DFT results

[r2SCAN+rVV10 on rev-vdW-DF2 geometries] α-cristobalite SiO2(101) with 4.9 single silanols per nm², ordered monolayer of the aminosilane C16H21NSi (O-H* + R-SiMe2(NMe2) → O-SiMe2R* + HNMe2, R = biphenyl-4-yl), 2.45 molecules per nm², 2 per cell (remark: not checked against measurements): ΔE_rxn per molecule (vs uncoated surface + gas, negative if favourable) = -1.40 eV
[ωB97X-D3(BJ)] gaseous TiCl4(CO), name: carbonyltetrachlorotitanium: maximum Cl-Ti-Cl angle = 116 deg
[r2SCAN+rVV10] 5-atom tantalum cluster on the bare (001) face of β-Mo2N, lowest-energy structure found, unreacted with the surface (remark: this method missed its lab check; rests on an intact structure that is metastable against reacting with the surface; the slab's magnetism may be an artefact): binding energy per atom relative to isolated adatoms (positive = bound) = 0.87 eV, dissociation energy for loss of one atom as an isolated adatom = 1.00 eV, energy per atom relative to the bulk metal = 1.15 eV, average binding energy per atom of the supported cluster, free-atom reference (positive = bound) = 7.15 eV, energy to split into supported clusters of 3 and 2 atoms = 2.21 eV
[DFT-r2SCAN] RuAl (space group Pm-3m), free-standing 0.78 nm thick (111) film, 9 atomic layers, both faces Al-terminated, with 6.5 O atoms/nm² adsorbed in an ordered layer on the top face, 300 K, current along [1-21] (remark: not checked against measurements): ballistic Landauer conductance per unit width at μ − EF = -0.2 eV = 5.19 G₀/nm, ballistic Landauer conductance per unit width at μ − EF = -0.1 eV = 5.16 G₀/nm, ballistic Landauer conductance per unit width at μ − EF = +0.1 eV = 5.44 G₀/nm, ballistic Landauer conductance per unit width at μ − EF = +0.2 eV = 5.96 G₀/nm
[r2SCAN on r2SCAN+rVV10 geometries] adsorbate-free Si(100) with buckled Si-Si dimers in a p(2×2) arrangement, C atom (bonded to H and 2 C, and to Si of the surface; one of 4 alike) of intact adsorbed benzene, surface coverage 0.85 nm⁻²: ground-state Bader charge of C = -0.57 e, q_Bader(C) with the core hole (hole charge included) = -1.32 e, gain in QTAIM electron population of the adsorbate due to the core hole (exaggerates the charge transfer) = 0.46, initial-state ΔBE(C 1s) range across like atoms (max − min) = 0.14 eV
[DFT-r2SCAN] ruthenium (space group Fm-3m), Mg substituting for Ru at the (111) coherent twin boundary: QTAIM charge of Mg in the site adjacent to the fault plane = 1.59 e, shortest interatomic distance from Mg at the site adjacent to the fault plane (closest site) = 2.695 Å, Bader charge of Mg far from the fault = 1.59 e, shortest bond length of Mg in the bulk-like region away from the fault = 2.743 Å, relaxation volume at a bulk-like site far from the fault plane = 3.4 Å³
[r2SCAN+rVV10 on r2SCAN geometries] excess Cs atom in non-crystalline InGaZnO4, charge +1, Fermi level at the gap centre, ⟨lowest-energy site⟩ averaged over the simulation cells (remark: not checked against measurements; a learned potential made the glass): formation energy with μ_Cs = E(bulk Cs) = -1.75 eV, dissolution energy with respect to a free Cs atom = -2.52 eV
[PBEsol on r2SCAN+rVV10 geometries] substrate-free ZrO2 film 6 cation layers thick, cut parallel to the (100) plane of the antipolar Pbca crystal, top and bottom surfaces each with 1 O swapped for as many NH per 27 Å², Miller indices of the 10.1 × 5.3 × 5.1 Å cell (remark: not checked against measurements): E_surf (mean of both faces, relative to the crystal and free NH3 and H2O at 0 K) = 2.5 J/m², relative energy (references: monoclinic P21/c bulk, free NH3 and free H2O, 0 K) = 744.1 meV per cation, bulk energy of the parent phase with respect to monoclinic P21/c bulk = 41.0 meV per cation, total-energy change per substitution of NH for O on the bare film, with uptake of NH3 and release of H2O (negative when energetically favoured) = 1.336 eV
[r2SCAN+rVV10] Si3N4 (amorphous), reaction Si-N + NH3 → Si-NH2 + H-N of one molecule with one Si-N bond, at one 1.65 Å bond picked for a low transition state and for a low product, with the attacked Si bonded to 4 N, and the leaving N to 3 Si at angles of 118° and 132° to the bond, in the product (remark: a learned potential made the glass; the attacked bond doesn't fully break): separation between the Si under attack and the departing N = 1.78 Å, distance between the attacked Si and the N of the molecule = 1.73 Å, N(molecule)–H(transferred) distance = 2.24 Å, leaving N–transferred H separation = 1.02 Å
[HSE06 on r2SCAN geometries] InGaZnO4 (amorphous, low density, 4.75 g/cm³), O atom (bonded to 1 In and 2 Zn; 3.53 Å from the defect) at an O vacancy (charge +2; the missing O was bonded to 1 In, 1 Ga and 1 Zn; nearest metals In at 2.3 Å, Zn at 2.4 Å, Ga at 2.7 Å, Zn at 2.9 Å and Zn at 3.5 Å) (remark: such values missed their lab check; a learned potential made the glass; includes a lasting rearrangement of the glass): C_Q(¹⁷O) = 4.27 MHz
[PBEsol ΔSCF on r2SCAN+rVV10 geometries] a-HfO2 (6.7 OH/nm²) (remark: its lab check passed, but had no case like this; one small patch, and a learned potential made the glass): oxygen 1s ionisation energy (interior line, approx. 6 Å below the surface, relative to vacuum, calibrated against a single measured line) = 534.51 eV
[B2GP-PLYP-D3(BJ)//ωB97X-D3(BJ)] gaseous NbI, name: niobium monoiodide (remark: not checked against measurements; a ground state's spin is unsure; probably a little low, as the bonds to iodine come out too short): anion vertical electron detachment energy (VEDE) = 1.24 eV
[PBE0-D4//rev-vdW-DF2] solid Al(C5H7O3)3 (C5H7O3 has SMILES COC(=O)C=C(C)[O-]), crystalline molecular solid, P-1 symmetry, primitive-cell Z = 2 (remark: the same calculation in rev-vdW-DF2 missed its lab check on differences between like compounds): static sublimation energy without vibrational contributions = 129.3 kJ/mol, Δ_subH at 298 K = 124.3 kJ/mol, dispersion component (D4) of the static energy of sublimation = 128.9 kJ/mol
[a collision-limit estimate on CCSD(T)//PBE0-D3(BJ)] gas-phase reaction Cr(CO)5(PF3) → Cr(CO)4(PF3) + CO (remark: not checked against measurements): maximum possible log10 k∞ at 200 °C, k∞ in s⁻¹ = -2.3, maximum possible log10 k∞ at 300 °C, k∞ in s⁻¹ = 1.2, maximum possible log10 k∞ at 400 °C, k∞ in s⁻¹ = 3.7
[DD-PBE0] substitutional nitrogen impurity (N_O) in amorphous In-Ga-Zn-O of composition In:Ga:Zn = 1:3:2, O site with Ga–O = 1.87 Å and In–O = 2.07, 2.07 Å before defect formation (remark: a learned potential made the glass; not checked against measurements, and a related check on crystals missed; a single hole may be bound too weakly; one site in one model): charge-state transition level (+/0) under the CBM = 2.52 eV, charge-state transition level (0/-) under the CBM = 1.03 eV, charge-state transition level (+/0) referenced to the VBM = 1.46 eV, charge-state transition level (0/-) referenced to the VBM = 2.95 eV
[rev-vdW-DF2] *Zn(C2H5)F → *Zn(C2H5) + *F over Mo(110) (remark: this method puts whole depositions too far uphill): reaction energy E_rxn, non-interacting separate adsorbates = -0.42 eV
[r2SCAN with semicore states] amorphous In-Zn oxide (In:Zn = 1:2), O atom (bonded to 1 In and 3 Zn at 1.95 to 2.27 Å) (the lower in coupling of 2 such), defect-free, quenched sample 2 (remark: such values missed their lab check; a learned potential made the glass): C_Q(¹⁷O) = -2.35 MHz
[r2SCAN+rVV10] bare W(110), surface W atom (bonded to 10 W, and to O of the adsorbate; level with the adsorbate-free surface's top heavy atom; one of 4 alike) beside reacted O2 (split into 2 × O (on W)), coverage 0.88 per nm² (remark: other products may be lower): W-W bond length (min) = 2.66 Å, largest bond length d(W–W) = 3.20 Å, surface–adsorbate W–O bond length = 2.04 Å
[DFT-PBEsol] polar orthorhombic (Pca21) HfO2 with N on 3.12% of the anion sites and compensating vacancies on 1.56% of the O sites, unstressed Hf32O61N2 supercell, single-domain, long axis labelled 1, positive 3 along the polarization relative to the fluorite parent phase (remark: not checked against measurements): elastic tensor component C11 = 393 GPa, elastic tensor component C22 = 394 GPa, elastic tensor component C33 = 398 GPa, elastic tensor component C23 = 134 GPa, elastic tensor component C13 = 122 GPa, elastic tensor component C12 = 154 GPa
[DFT-r2SCAN] α-Al2O3 (space group R-3c), C on O's site next to C on O's site, charge +2 (remark: such values missed their lab check, which had only other elements): initial-state Al 2p BE shift vs. pristine bulk (one atom, 1.9 Å from defect center) = 1.13 eV, initial-state Al 2p BE shift vs. pristine bulk (one atom, 2.3 Å from defect center) = 1.01 eV, initial-state Al 2p BE shift vs. pristine bulk (one atom, 2.5 Å from defect center) = 0.99 eV, initial-state ΔEB(Al 2p), defective minus perfect crystal, for a single atom 2.6 Å from the defect centre (lower signed value of 2 site types there) = 0.81 eV, initial-state ΔEB(Al 2p) w.r.t. perfect crystal (one atom at r = 2.6 Å from defect center, higher-valued of 2 site types at this r) = 1.24 eV, initial-state Al 2p BE shift vs. pristine bulk (one atom, 2.9 Å from defect center) = 0.98 eV
[DFT-r2SCAN] amorphous mixed oxide of indium, gallium and zinc in the atomic proportions 1:4:1, O atom (bonded to 1 In and 2 Ga; 3.47 Å from the defect) at an O vacancy holding two H (charge +2; as one H on metal and a hydroxyl; the missing O was bonded to 1 In and 2 Ga; nearest metals Ga at 1.6 Å, Ga at 2.0 Å, In at 2.6 Å, Ga at 3.2 Å and Ga at 3.3 Å) (remark: such values missed their lab check; a learned potential made the glass): C_Q(¹⁷O) = 3.77 MHz, electric field gradient asymmetry parameter = 0.73
[r2SCAN+rVV10] N_Se/V_Se complex (vacancy on the opposite side of the layer) in free-standing monolayer 2H-WSe2 (remark: not checked against measurements): E^f[D^0] with N2 gas and solid Se as reservoirs = 3.38 eV
[rev-vdW-DF2 on r2SCAN+rVV10 geometries] Zn2SiO4 (amorphous), reaction Zn-O + H2O → Zn-OH + H-O of one molecule with one Zn-O bond, lowest-lying among such bonds considered (remark: barely checked against measurements; a learned potential made the glass; probably about 0.2 eV too low, to judge by coupled cluster on molecules; the search is unsure in glasses with a metal; the molecule may have easier ways to react; the attacked bond doesn't fully break): TS energy (relative to the isolated molecule and bare glass) = -0.53 eV
[harmonic transition-state theory on RPBE//rev-vdW-DF2] reaction Pt(MeCp)(CH3)2* → Pt(MeCp)(CH3)* + CH3* on Pt(111): base-10 logarithm of the forward reaction rate constant in s⁻¹ at 200 °C = 3.8, base-10 logarithm of the forward reaction rate constant in s⁻¹ at 300 °C = 5.4, base-10 logarithm of the forward reaction rate constant in s⁻¹ at 400 °C = 6.5, log₁₀(k_−1/s⁻¹), reverse step, per site with θ = 1 for each reacting adsorbate, T = 300 °C = 1.8
[LAK on r2SCAN geometries] amorphous mixed oxide of indium, gallium and zinc in the atomic proportions 5:1:6, Zn atom (neighbours O at 1.96, 1.97, 1.98 and 2.11 Å; H at 1.74 Å; nearest metal Zn at 2.90 Å; 1.74 Å from the defect) at interstitial H (charge 0; as H on metal; nearest metals Zn at 1.7 Å, In at 2.5 Å, Zn at 3.1 Å, In at 3.1 Å and In at 3.3 Å) (remark: a learned potential made the glass; the structure isn't a minimum in HSE06; the isotropic part lacks core polarization; this form is never the stable one in HSE06): A_iso(⁶⁷Zn) = -82.0 MHz, smallest-magnitude principal value of the ⁶⁷Zn hyperfine tensor = -71.0 MHz, ⁶⁷Zn hyperfine coupling Ayy (intermediate-magnitude principal value) = -76.0 MHz, ⁶⁷Zn hyperfine principal value (largest in magnitude) = -101 MHz
[collision-limit rate theory on PBE0-D3(BJ)//ωB97X-D3(BJ)] metathesis reaction Nb(CH3)3Cl2 + Al(CH3)3 → Nb(CH3)4Cl + Al(CH3)2Cl in the gas phase (remark: not checked against measurements; no saddle was found, and the real rate may be far lower; a second search found a slower path, over a saddle): upper bound on log10(k∞/cm³ molecule⁻¹ s⁻¹) at 100 °C = -12.1, upper bound on log10(k∞/cm³ molecule⁻¹ s⁻¹) at 200 °C = -11.4, upper bound on log10(k∞/cm³ molecule⁻¹ s⁻¹) at 300 °C = -11.0, upper bound on log10(k∞/cm³ molecule⁻¹ s⁻¹) at 400 °C = -10.7
[HSE06 on r2SCAN geometries] amorphous mixed oxide of indium, gallium and zinc in the atomic proportions 1:1:4, Zn atom (bonded to 4 O; 3.59 Å from the defect) at an O vacancy holding one H (charge +1; as H on metal; the missing O was bonded to 4 Zn; nearest metals Zn at 2.1 Å, Zn at 2.3 Å, Zn at 2.4 Å, Zn at 2.6 Å and Zn at 3.3 Å) (remark: such values missed their lab check; a learned potential made the glass; includes a lasting rearrangement of the glass): ⁶⁷Zn C_Q = -23.3 MHz
[transition-state theory on RPBE//r2SCAN+rVV10] (100) HfF4 surface, ligand transfer F* + SiCl4 → Cl* + SiFCl3, which hands Cl to a top Hf atom (originally bonded to 6 F), surface area of 1.52 nm² per cell (remark: r2SCAN+rVV10 missed its lab check on barriers): log10 of the rate of passing over the activation barrier in s⁻¹ per available site, gas reactant at 1 Torr, 150 °C = -17.6, log10 of the rate of passing over the activation barrier in s⁻¹ per available site, gas reactant at 1 Torr, 250 °C = -14.2, log10 of the rate of passing over the activation barrier in s⁻¹ per available site, gas reactant at 1 Torr, 350 °C = -11.8
[DFT-r2SCAN] ZrO2 in the tetragonal P42/nmc structure with Sr replacing 3.12% of the cations, charge-balanced by vacancies on 1.56% of the O sites, εxx = εyy = +1% referred to the polar phase's (111) plane, this phase's own lowest-energy orientation, one SQS realization, Zr31SrO63 (remark: the same calculation in r2SCAN+rVV10 missed its lab check; the tetragonal cell is distorted, and is tetragonal only on average): average clamped static dielectric constant = 38.9, clamped static out-of-plane κ for a fourfold axis about 55° to the film normal = 35.0, lowest principal clamped static permittivity ε^S = 21.4, intermediate principal value of the clamped static dielectric tensor = 44.7, highest principal static relative permittivity at constant strain = 50.6
[RPBE//rev-vdW-DF2] reaction Ti(cyclo[CCHCHCHCH])(Cp)* → Ti(Cp)* + cyclo[CCHCHCHCH]* on Si-terminated C49-TiSi2(021) (axes a < c < b) (remark: the surface itself rearranges): ETS − EIS, with the adsorbed reactant as initial state = 1.12 eV
[B3LYP-D4/C-PCM] 1st intermediate of aq. Ga-As cleavage by HF (GaCl2(H2O)-AsH2, cluster model for GaAs), 3 further explicit waters, etchant at 1 mol/L, a path on which the metal first binds the new group; at this point: with the bond whole and a new group other than water on the metal: distance between the central Ga and the leaving As = 2.428 Å, Ga–F bond distance (new bond) = 1.887 Å, ∠(new bond, bond to LG) = 111 deg
[r2SCAN+rVV10] a shorted capacitor of tetragonal (P4mm) PbTiO3 (001) between Pt(001) electrodes, 17 cation planes thick, ending in PbO, fcc Pt strained to fit the film, single domain, with Ba in place of all the outermost cations at its top interface, polarized toward the top interface (remark: not checked against measurements; carriers spilled into the film in r2SCAN+rVV10, so barriers and fields reflect a pinned band edge, not the interface): out-of-plane electric field E_film (negative if opposed to the polarization P) = -3.8 MV/cm